Al1 Eu2 Zn7 [P-4m2, No. 115], +2% axial strain in the [110] direction; GGA-PBEsol; mean transverse strain: -0.630 %
Al1 Cl1 S1 [R3m, No. 160], -0.8% axial strain in the [11-20] direction; HSE06+D3; mean transverse strain: 0.175 %
Ga3 Zn1 [P4/mmm, No. 123], +0.5% axial strain in the [110] direction; r²SCAN; mean transverse strain: -0.110 %
Ge2 Ru1 Sn3 Y3 [P-62m, No. 189], -1.5% axial strain in the [1-100] direction; r²SCAN; mean transverse strain: 1.492 %
Bi2 Ge3 Te6 [R3m, No. 160], +0.75% axial strain in the [11-20] direction; r2SCAN+rVV10; mean transverse strain: -0.251 %
Ru4 Si6 Y1 [I-42m, No. 121], -4.5% axial strain in the [110] direction; r²SCAN; mean transverse strain: 1.435 %
K2NiF4-type Sr$_{2}$MoO$_{4}$, -1% axial strain in the [001] direction; r²SCAN; mean transverse strain: 0.226 %
B1 Ge2 Mn6 [P-62m, No. 189], +0.5% axial strain in the [11-20] direction; r²SCAN; mean transverse strain: -0.128 %
Ga1 Li1 Rh1 Zn1 [Pm, No. 6], +2.25% axial strain in the [001] direction; r²SCAN; mean transverse strain: -0.535 %
Mo3 Nb5 [P4/mmm, No. 123], -0.8% axial strain in the [001] direction; r²SCAN; mean transverse strain: 0.207 %
Cd5 Se2 Te5 Zn2 [R3m, No. 160], +0.8% axial strain in the [0001] direction; r²SCAN; mean transverse strain: -0.238 %
C2 P2 Ti3 V1 [P-3m1, No. 164], +2.4% axial strain in the [0001] direction; r²SCAN; mean transverse strain: -0.744 %
Co3 Si1 [P6$_{3}$/mmc, No. 194], -3% axial strain in the [1-100] direction; r²SCAN; mean transverse strain: 0.825 %
Ru1 Ti3 Zn2 [P4/mmm, No. 123], +1% axial strain in the [001] direction; r²SCAN; mean transverse strain: -0.315 %
ordered Ga$_{0.2}$Al$_{0.8}$As [I-4m2, No. 119], -1% axial strain in the [110] direction; HSE; mean transverse strain: 0.330 %
Ga1 Mg1 [C2/m, No. 12], +0.8% axial strain in the [001] direction; r²SCAN (remark: doubtful: the cells may differ in a second way, such as a distortion that only some of them made, so their differences needn't come from the stated change); mean transverse strain: -0.495 %